Simulation summary

PET-OMat-S (machine-learned potential) gives Be_{Si} (site 1 of 2) in 4H-SiC (1 in 36) a substitutional energy of 3.13 eV.
DFT-HSE06 gives In_{Mn} in Sr₂MnS₂F₂ in No. 115 (1 in 4) (remark: doubtful: it includes the strain energy of another functional's geometry) a substitutional energy of 2.22 eV.
r2SCAN+rVV10 gives Hf_{Pt} in 1T-PtSe₂ in No. 164 (1 in 9) a lattice constant a of 3.687 angstrom, a lattice parameter c of 5.841 angstrom, a doped-site bond distance d_avg, averaged over the 6 nearest neighbours of 2.663 angstrom and a change in cell volume per atom of 7.630 %.
DFT-r2SCAN gives the (110) surface of Y2Ni3 in Cmce (4.4 Å film) an electron work function of 3.20 eV.
DFT-PBEsol gives Co_{Cr} in CrTi₂MoN₄ in No. 156 (1 in 4) a lattice constant a of 2.828 angstrom, a lattice parameter c of 10.65 angstrom, a doped-site bond distance d_avg, averaged over the 6 nearest neighbours of 2.115 angstrom and a change in cell volume per atom of 1.033 %.
DFT-HSE06 gives the Sc₆CN₂(100) surface in No. 12 (20.6 Å film) a DOS within ~0.2 eV of EF of 0.475 states/eV per atom.
DFT-r2SCAN gives Cs₂RhF₄Cl₂ in No. 139 a ΔEf of -2.14 eV/atom.
MS2 predicts that Al6AsP5 in R3 has a volume of 20.9 Å³/atom.
MS1 gives the (11-20) surface of SrCaAg2As2 in P-3m1 (11.1 Å film) a CBM depth below vacuum of 3.58 eV.
DFT-r2SCAN gives Hf₂InAl in No. 123 a DOS within ~0.4 eV of EF of 0.600 states/eV per atom, a modulus of rigidity (Hill average) of 58.68 GPa, an E_Hill of 149.8 GPa, a C11 of 199.4 GPa, a C12 of 71.75 GPa and a C13 of 71.28 GPa.
DFT-r2SCAN predicts that the La₂AgSi(010) surface in No. 11 (6.6 Å film) has an E_surf of 0.94 J/m².
DFT-PBEsol predicts that a (001)-oriented film of TaMo (about 11 Å thick ({110} on the underlying cubic axes), with W for the outermost Ta) has an electron work function of 4.69 eV.